Simulation summary

LiSi2N3 in Cmc21, N_Si center
functional: r²SCAN with HSE06 band edges
E(+/0) - E_VBM: 1.78 eV
E_CBM - E(+/0): 4.72 eV
E(0/-) - E_VBM: 2.11 eV
E_CBM - E(0/-): 4.39 eV
E(-/2-) - E_VBM: 3.91 eV
E_CBM - E(-/2-): 2.60 eV

Sc6WO12 in R-3, (11-20) slab, Sc termination above O, O, Sc and O, from the bulk band edges
functional: DFT (r2SCAN)
ionization potential: 5.30 eV

Nb3Se4 in P63/m, Zn at infinite dilution
functional: DFT (r2SCAN)
remark: it replaces Nb; with a chemical potential of -0.83 eV for the replaced atom
heat of solution with respect to the pure elemental solute: 0.82 eV

Co5Ni4 in I4/mmm, (110) surface, ending in CoNi2 over 3 Co
functional: DFT (r2SCAN)
work function φ: 4.59 eV

CeCu2Cl6 in R3
functional: r²SCAN+rVV10
theoretical smallest valence-to-conduction band separation at the same k-point: 0.61 eV

CuGaTeS in Cc, Mg_Cu center, in the growth that favours it most
functional: r²SCAN with HSE06 band edges
remark: further charges may be stable
defect formation energy with E_F halfway between the VBM and CBM: 0.90 eV

ScMgPd2Ga2 in P-3m1, (10-10) slab, half a layer of PdGa termination above ScMg and, on the other side, half a layer of PdGa termination above PdGa
functional: DFT (r2SCAN)
mean surface excess energy per unit area: 1.54 J m-2
azimuthally averaged mean surface stress (tensile > 0): 1.0 N/m

HgxCd1−xTe (x = 0.371) in F-43m, random solid solution
functional: r²SCAN+rVV10
ΔH_mix: 3.6 meV/atom
ΔH_mix/[x(1 − x)]: 0.031 eV per shared site
mass density: 6.54 g/cm³
excess volume relative to Vegard's law: -0.1 %